Sc6Ga2N (space group Fm-3m) (+1% biaxial strain in the (001) plane) was studied in PET-OMat-S (machine-learned potential), where its mean atomic volume equals 19 Å³ per atom.
Within r2SCAN meta-GGA, SnSi3 (space group Pmmn, No. 59) (ε_biax = -2.25% in the (010) plane) is found to have a lowest optical-branch frequency at the BZ center (negative for an imaginary mode) of 73.80 1/cm.
ScZrV2As2 (space group I4mm, No. 107) was studied in PET-OMAD-S (machine-learned potential), where its mean atomic volume equals 16 Å³ per atom.
ZrSi3CGe3 (space group Amm2, No. 38) was studied in DFT-LDA (remark: doubtful: it includes the strain energy of another functional's geometry), where its enthalpy of formation equals 0.1 eV/atom.
Within GGA-PBEsol, SrInSnH (space group P3m1, No. 156) (remark: without LO-TO splitting) is found to have a highest optical phonon frequency at Γ of 1084 1/cm.
Within r2SCAN meta-GGA, Mg3La3AlGa2Si3 (space group C2, No. 5) is found to have a density of 4.328 g/cm3, an average nearest-neighbor distance of 2.775 Å, a unit cell dimension a of 9.072 Å, a b of 11.12 Å, a cell parameter along the c axis of 5.840 Å and a conventional unit-cell parameter β of 105.3 degrees.
SrCa2P2 (space group P-3m1, No. 164) was studied in DFT-LDA (remark: doubtful: it includes the strain energy of another functional's geometry), where its enthalpy of formation equals -1.2 eV/atom.
Within MS2, ZnNi2Ga (space group Fm-3m) is found to have a density of states within about 0.2 eV of the Fermi energy of 0.554 states/eV per atom and a mean magnitude of the group velocity on the Fermi surface of 5.726 10⁵ m/s.
Within WC, Zn2AlBiO6 (space group R3, No. 146) (ε_biax = -2% in the (11-20) plane) is found to have a calculated lowest direct bandgap of 1.065 eV.
TaCoRh2 (space group P4/mmm, No. 123) was studied in PBEsol+SOC, where its density of states within about 0.2 eV of the Fermi energy equals 0.688 states/eV per atom.
Na2LiRhH6 (space group P-3m1, No. 164) (ε_biax = +1.6% in the (0001) plane) was studied in HSE06 hybrid DFT, where its calculated E_gap equals 4.1 eV.
Within MACE-MPA-0 (machine-learned potential), In4Bi (space group P-3m1) is found to have a Voigt–Reuss–Hill shear modulus of 3.74 GPa, a Young's modulus (Voigt–Reuss–Hill average) of 10.80 GPa, an elastic constant C11 of 39.42 GPa, an elastic constant C12 of 31.93 GPa, an elastic constant C13 of 25.84 GPa and an elastic constant C33 of 41.79 GPa.